{"formula": "Co2NiCu2", "sg": "Immm", "xc": "MACE-MPA-0 (machine-learned potential)", "remark": "without LO-TO splitting", "highest optical phonon frequency at Γ [cm⁻¹]": 235}
{"formula": "Mg4ZnO5", "sg": "Immm", "case": "(001) surface, 14.8 Å film", "xc": "DFT-LDA", "calculated min. direct gap [eV]": 1.981}
{"formula": "HfSiC2(11-20) slab", "sg": "R3m", "case": "9.9 Å film", "xc": "HSE06@PBE", "calculated band gap [eV]": 1.5}
{"formula": "ordered Li3Sb0.5As0.5", "sg": "R-3m", "case": "neutral missing As atom (v_{As}), 32-atom cell", "xc": "AM05", "remark": "doubtful: the moment doesn't fit the electron count, so bands are partly filled on this k-mesh", "net magnetic moment of the simulation cell (spin only) [μ_B]": 0.798, "maximum local spin moment [μ_B]": 0.051}
{"formula": "TiTaCN", "sg": "R3m", "case": "(11-20) surface, 6.1 Å film", "xc": "DFT (PBE)", "E_vac − E_F [eV]": 3.8}
{"formula": "alpha-quartz germanium oxide(0001) slab", "case": "15.2 Å film", "xc": "DFT (PBEsol)", "mean nearest-neighbour (NN) spacing [angstrom]": 1.747, "separation of the film's two opposite outermost atomic planes [angstrom]": 12.66, "shortest nearest-neighbor distance [angstrom]": 1.738}
{"formula": "TaMoS3Se", "sg": "P3m1", "case": "Sb substituting for S (site 1 of 3), 1 in 12", "xc": "optB88-vdW", "remark": "doubtful: it includes the strain energy of another functional's geometry", "energy of substitution [eV]": 2.9}
{"formula": "GaAlPSb", "sg": "R3m", "case": "(11-20) surface, 8.2 Å film", "xc": "DFT (PBEsol)", "surface energy γ [J/m^2]": 0.6}
{"formula": "Cr2NCl", "sg": "P3m1", "xc": "DFT (PBEsol)", "remark": "doubtful", "unit-cell parameter a [angstrom]": 3.134, "c [angstrom]": 5.742, "ρ_calc [g/cm^3]": 5.215, "mean nearest-neighbour (NN) spacing [angstrom]": 1.951, "shortest nearest-neighbor distance [angstrom]": 1.810}
{"formula": "FeB-type YNi", "sg": "Pnma", "case": "(010) surface, 4.1 Å film", "xc": "revPBE", "remark": "doubtful", "E_vac − E_F [eV]": 3.0}
{"formula": "Fe3Co2Pt", "sg": "P2/m", "case": "Ni substituting for Co (Ni_{Co}) (14-fold site), 25% Ni", "xc": "DFT (PBE)", "DOS near E_F (about ±0.4 eV) [states/eV per atom]": 0.845, "spin polarization near E_F [%]": -47.74, "net magnetic moment of the simulation cell (spin only) [μ_B]": 22.75, "maximum local spin moment [μ_B]": 2.843}
{"formula": "10H-lead diiodide", "sg": "P3m1", "case": "ultrathin sheet, 2 layers", "xc": "PBE+D3", "electron affinity χ [eV]": 3.9}
{"formula": "lithium iron arsenide(100) slab", "sg": "P4/nmm", "case": "7.6 Å film", "xc": "vdW-DF-C09", "remark": "doubtful: it includes the strain energy of another functional's geometry", "surface energy γ [J/m^2]": 1.5}
{"formula": "wurtzite aluminium phosphide(11-20) slab", "case": "7.8 Å film", "xc": "PBEsol+D3(BJ)", "ionization potential (IP) [eV]": 5.9}
{"formula": "ScGeBi3Te7", "sg": "P3m1", "xc": "r2SCAN+rVV10", "unit-cell parameter a [angstrom]": 4.304, "c [angstrom]": 24.39}
{"formula": "ordered Hf0.6Zr0.4S2", "sg": "C2/m", "case": "ultrathin sheet, 1 layer", "xc": "MACE-MPA-0+D3(BJ) (machine-learned potential)", "formation enthalpy [eV/atom]": -1.6}